According to HSE06, tetragonal Al3PSb2 [I-4m2] (-1.5% equibiaxial strain in (001)) has a calculated band gap of 1.4 eV.
At the sX-LDA level, rhombohedral PtSSe [R-3m] (remark: doubtful: the gap is so narrow that the bands may be crossed or inverted) shows a calculated band gap of 0.1 eV.
According to LDA, cubic SrF2 [Fm-3m] has a calculated band gap of 6.6 eV.
At the HSE06 level, tetragonal LiBaP [P4/nmm] (using the LiBaAs cell parameters) shows a calculated band gap of 1.1 eV.
At the HISS level, SrCuH3 [Cmc21] shows a calculated band gap of 2.5 eV.
According to M06-HF, trigonal Cd8S5Te3 [P3m1] has a calculated band gap of 5.4 eV.
According to r2SCAN, chalcopyrite AgInS2 [I-42d] (-3% biaxial strain in the (001) plane) has a calculated band gap of 0.9 eV. In experiments on unstrained AgInS2 (tetragonal chalcopyrite, I-42d), the band gap is 1.87 eV.
At the HSE06 level, rock-salt MgSe [Fm-3m] (+2.4% uniaxial strain along [001]) shows a calculated band gap of 2.5 eV. In the lab, unstrained MgSe (zinc blende, F-43m) shows a band gap of 4.05 eV (300 K).